Y2InN in Cmcm, (110) surface, 10.3 Å film by DFT-PBEsol -> workfunction 2.99 eV